DFT results

crystal & case & theory & remark & result \\
\hline
the gas-phase reaction Sr(OAc)2 → Sr(OAc) + OAc & - & a collision-limit estimate on ωB97M(2)//PBE0-D3(BJ) & not checked against measurements & log10 of the upper limit to the high-pressure-limit rate constant (s⁻¹) at 200 °C -38.7; log10 of the upper limit to the high-pressure-limit rate constant (s⁻¹) at 300 °C -28.6; log10 of the upper limit to the high-pressure-limit rate constant (s⁻¹) at 400 °C -21.4 \\
the gas-phase reaction Mo(NtBu)2(NEt2)2 → Mo(NtBu)2(NEt2) + NEt2 & - & a collision-limit estimate on PBE0-D3(BJ) & not checked against measurements & log10 of the upper limit to the high-pressure-limit rate constant (s⁻¹) at 200 °C -12.4; log10 of the upper limit to the high-pressure-limit rate constant (s⁻¹) at 300 °C -6.5; log10 of the upper limit to the high-pressure-limit rate constant (s⁻¹) at 400 °C -2.3 \\
gas-phase reaction Ti(NMe2)3(iPr-amd) → Ti(NMe2)3 + iPr-amd & iPr-amd: N,N'-diisopropylacetamidinato & a collision-limit estimate on PBE0-D3(BJ) & not checked against measurements & log10 of the upper limit to the high-pressure-limit rate constant (s⁻¹) at 200 °C -18.7; log10 of the upper limit to the high-pressure-limit rate constant (s⁻¹) at 300 °C -11.7; log10 of the upper limit to the high-pressure-limit rate constant (s⁻¹) at 400 °C -6.8 \\
gas-phase reaction Zr(MeCp)(NEt2)3 → Zr(MeCp)(NEt2)2 + NEt2 & - & a collision-limit estimate on ωB97M-V//PBE0-D3(BJ) & not checked against measurements & log10 of the upper limit to the high-pressure-limit rate constant (s⁻¹) at 200 °C -16.6; log10 of the upper limit to the high-pressure-limit rate constant (s⁻¹) at 300 °C -10.0; log10 of the upper limit to the high-pressure-limit rate constant (s⁻¹) at 400 °C -5.5 \\
gas-phase reaction Hf(NHiPr)(NMe2)3 → Hf(NMe2)3 + NHiPr & - & a collision-limit estimate on CCSD(T)//PBE0-D3(BJ) & not checked against measurements & log10 of the upper limit to the high-pressure-limit rate constant (s⁻¹) at 200 °C -26.7; log10 of the upper limit to the high-pressure-limit rate constant (s⁻¹) at 300 °C -18.5; log10 of the upper limit to the high-pressure-limit rate constant (s⁻¹) at 400 °C -12.8 \\
gas-phase reaction In(allyl)3 → In(allyl)2 + allyl & - & a collision-limit estimate on r2SCAN-D4//PBE0-D3(BJ) & not checked against measurements & log10 of the upper limit to the high-pressure-limit rate constant (s⁻¹) at 200 °C 3.2; log10 of the upper limit to the high-pressure-limit rate constant (s⁻¹) at 300 °C 6.1; log10 of the upper limit to the high-pressure-limit rate constant (s⁻¹) at 400 °C 8.1 \\
the gas-phase reaction NHBr2 → NHBr + Br & - & a collision-limit estimate on PBE0-D3(BJ) & not checked against measurements & log10 of the upper limit to the high-pressure-limit rate constant (s⁻¹) at 200 °C -0.8; log10 of the upper limit to the high-pressure-limit rate constant (s⁻¹) at 300 °C 2.2; log10 of the upper limit to the high-pressure-limit rate constant (s⁻¹) at 400 °C 4.3 \\
the gas-phase reaction [Bi(OSiMe3)3]2 → 2 Bi(OSiMe3)3 & - & a collision-limit estimate on r2SCAN-D4//PBE0-D3(BJ) & not checked against measurements & log10 of the upper limit to the high-pressure-limit rate constant (s⁻¹) at 200 °C 11.9 \\